DFT results

- OH/NH-terminated β-Si3N4(0001) (6.0 OH/nm², 6.0 NH/nm²), etch step (*N)2(*NH)Si(OH) + HF(g) → (*N)(*NH)SiF(OH) + *NH (HF breaking the Si-N back bond (to *N)), 1.50 nm² supercell: RPBE//r²SCAN+rVV10 (remark: not checked against measurements; the surface is metastable, as it has a lower form) E_ads of the reactant (negative if bound) -0.23 eV, product energy relative to the separated reactants 0.69 eV, reaction energy E_rxn of product formation at the best site located, referenced to infinitely separated reactants 0.01 eV
- a-SiO2 surface, F surface density 4.1 nm⁻², ligand transfer F* + Al(CH3)3 → CH3* + AlF(CH3)2, which hands CH3 to a top Si atom (originally bonded to 3 O and 1 F), surface unit cell of 1.45 nm²: rev-vdW-DF2//r²SCAN+rVV10 (remark: not checked against measurements; one patch of a glass that a learned potential made) reactant adsorption energy before reaction (negative means binding) -0.53 eV, reaction energy from the separated reactants to the separated products -0.77 eV, reaction energy to the adsorbed products, referenced to the separated reactants, excluding desorption -1.31 eV, product desorption energy 0.55 eV